Calculated properties

InGaSb2Se2 (space group Pm) by HSE06+D3(BJ) → theoretical band-gap energy 1.32 eV
Y3Zn2CdIn6 (space group C2/m), +1% uniaxial strain along [010] by r2SCAN → atomic volume 23.0 Å3/atom
Be2Mg2Se3S (space group Cm) by r2SCAN → ⟨d⟩ from the Mg site to its 4 NNs 2.516 Å
tetragonal Sr4GeS5 (space group I4), at 2 GPa by HSE06 → lowest optical-branch frequency at the BZ center (negative for an imaginary mode) 11.79 1/cm
rhombohedral Pb3Sn2SeTe4 (space group R-3m) by r2SCAN → theoretical minimum vertical band gap 0.587 eV
trigonal In2AlPSb2 (space group P3m1), on the lattice of In2AlAsSb2 by r2SCAN → average nearest-neighbor distance 2.623 Å, ⟨d⟩ from the P site to its 4 NNs 2.607 Å
tetragonal Zr4PdZn intermetallic (space group P4/mmm) by HSE06 → density of states N(E) averaged over approximately EF ± 0.2 eV 0.523 states/eV per atom, Hill shear modulus 50.81 GPa, isotropic Young's modulus in the Voigt–Reuss–Hill (VRH) scheme 132.6 GPa, elastic modulus C11 192.2 GPa, elastic modulus C12 65.64 GPa, elastic modulus C13 96.36 GPa
tetragonal Ba2AuAlO4 (barium gold aluminum oxide) (space group P4/mmm) by rMGGAC → median optical transition energy 7.932 eV
monoclinic Cu2HgGeTe2SSe (space group Cm) by r²SCAN+SOC → theoretical band-gap energy 0.00 eV
LiFeCl4 (space group I-4) by PBEsol → lowest optical-branch frequency at the BZ center (negative for an imaginary mode) 46.09 1/cm
trigonal Mg2ZnAs2 (magnesium zinc arsenide) (space group P3m1), -2.25% biaxial strain in the (0001) plane by HSE12s → theoretical band-gap energy 1.18 eV
rhombohedral BaCa2SeO6 (space group R-3), -1% biaxial strain in the (0001) plane by PBEsol → strain energy Es 2.402 meV atom⁻¹, mean in-plane stress (negative in compression) -2.470 GPa